Simulation summary

| formula | symmetry | system | method | remark | result |
|---|---|---|---|---|---|
| monoclinic (P21/c) Hf0.5Zr0.5O2 with Na on 6.25% of the cation sites and compensating vacancies on 4.69% of the O sites | - | stress-free, one quasi-random Hf15Zr15Na2O61 cell | HSE06 on r2SCAN+rVV10 geometries | not checked against measurements | calculated band-gap energy (counting any defect levels) 5.19 eV |
| a-Ga-Zn-O (Ga:Zn = 1:5) containing an H_i defect | - | 150-atom supercell, sample 7 | HSE06 (relaxed in HSE06) + transition-state theory with r2SCAN prefactors | a learned potential made the glass; the activation energy is too high, to judge by measurements | common logarithm of the pre-exponential diffusion constant D₀ in cm² s⁻¹, charge state +1, 100 to 400 °C -0.9 |
| Si(001)-2×1 surface without adsorbates | - | band of the bend of SiH bonded to three Si (2 modes per cell) at the reacting site after the step Ge2H6(g) → Ge2H5* + H* (at neighbouring atoms of two dimers in one row (bare Si and bare Ge)), A_cell = 2.4 nm² | r2SCAN+rVV10 | not checked against measurements; the product may have lower forms | IIR per cell (E ⊥ surface) 0.1 km/mol |
| amorphous Ru50Ti50 with one Ru atom replaced by Si | - | avg. over sites | PBEsol on r2SCAN geometries | not checked against measurements; a learned potential made the glass | substitutional formation energy referenced to bulk Si and bulk Ru -1.17 eV |
| reaction Ir(EtCp)* → Ir(cyclo[C(CH2CH2)CHCHCHCH])* + H* on Ir(100) | - | - | r2SCAN+rVV10//rev-vdW-DF2 | the same calculation in rev-vdW-DF2 missed its lab check | barrier height from the adsorbed reactant to the transition state 0.55 eV |
| amorphous In-Ga-Zn oxide (In:Ga:Zn = 5:1:6) | - | Zn atom (with a share of the trapped electrons; neighbours O at 1.98, 2.00 and 2.00 Å; nearest metal Zn at 2.58 Å; 1.64 Å from the defect) at an O vacancy (charge 0; the missing O was bonded to 4 Zn; nearest metals Zn at 1.6 Å, Zn at 1.6 Å, Zn at 1.7 Å, Zn at 2.1 Å and Ga at 3.5 Å) | LAK ΔSCF on r2SCAN geometries | not checked against measurements; a learned potential made the glass | Zn 2p binding energy relative to the average for zinc in the defect-free film -0.04 eV |
| gas-phase proton-transfer reaction SiF3OH + H2O → SiF2(OH)2 + HF | - | - | CCSD(T)//ωB97X-D3(BJ) | the same calculation in ωB97M-V missed its lab check on activation energies | singlet TS enthalpy relative to isolated reactants (T = 298 K) 101.2 kJ/mol |
| bare amorphous HfO2 | - | recoil ejection of O from the surface, kick along the outward normal to the O atom, which has 4 O-Hf bonds to the surface and lies 2.20 Å below the highest atom, 1.19 nm² cell at 0 K | r2SCAN | not checked against measurements; a learned potential made the glass | frozen-geometry removal energy E_rem of neutral O 9.44 eV |
| BP (F-43m) with Sn on 3.12% of the B sites (1.3×10²¹ cm⁻³) | - | periodic array of neutral dopants, at the undoped r2SCAN lattice, no spin-orbit coupling | r2SCAN | the same calculation in HSE06 missed its lab check | rigid-band electron optical effective mass of the undoped host at equal carrier density 0.414 m0; bare plasma frequency ωp of the pristine host under rigid-band n-type doping to the same carrier density 2.11 eV |
| uncovered (111) face of aluminum | - | Ta atom (bonded to 5 Cl, and to 4 Al of the surface) of intact adsorbed TaCl5, adsorbed at an areal density of 0.91/nm² | PBEsol ΔSCF on r2SCAN+rVV10 geometries | its lab check passed, but had no case like this; its calibration, in a metal, may not carry over; less sure for a transition metal in a compound | Ta 4f7/2 binding energy (referenced to the Fermi level, calibrated to one measured line) 23.72 eV |
| (101)-oriented alpha-cristobalite SiO2 with 4.9 Q3 Si-OH surface sites per nm² | - | loss peak (mostly the O-H stretch of weakly hydrogen-bonded OH bonded to Si; the higher in wavenumber of 2 such) in the infrared difference spectrum (after less before, reacting groups only, field normal to the surface, 20 cm-1 line width) of the step O-HfI3* + H2S → O-HfI2(SH)* + HI (earlier: HfI4 binds at O-H and loses I as HI), A_cell = 1.6 nm² | r2SCAN+rVV10 | not checked against measurements; the product may have lower forms | IR band strength lost per cell, taken as that of one line with the same peak amplitude 2.3 km/mol |
| alpha-aluminum(III) oxide | R-3c, No. 167 | Nb substitutional on Al, charge +1, spin 1/2, about C1 symmetry, nucleus: Nb with 6 O at 1.90 to 2.09 Å, part of the defect and with the most spin | DD-PBE0 on HSE06 geometries | transition-metal guests' couplings missed their lab check; much of the isotropic part may be the PAW potential's error; the PAW potential put a test molecule's isotropic part far off; the orbital term is left out, and may be large | A_iso(⁹³Nb) -283 MHz |